Computed values

Calculations on a-Al2O3/a-InGaZn4O7 interface with a nearby oxygen vacancy (at a depth of 3.0 Å in amorphous Al2O3 from interface 2, 3-fold coordinated by Al) with HISS (remark: one site in one model; one charge is only metastable; includes a wider rearrangement of the stack; not converged with the cell's size; a lower structure may be missing; the same calculation in HSE06 missed its lab check) yield an ε(+2/+1) − E_VBM, a-InGaZn4O7 of 4.40 eV and an ε(+2/0) − E_VBM, a-InGaZn4O7 of 3.80 eV.

Calculations on V_O–N complex near the a-HfO2/a-InGaZn4O7 interface (a-HfO2 side of interface 1, d = 1.0 Å) with TASK (remark: one site in one model; a metastable level in HSE06; includes a wider rearrangement of the stack; the same calculation in HSE06 missed its lab check) yield an ε(+1/0) − E_VBM, a-InGaZn4O7 of 1.01 eV.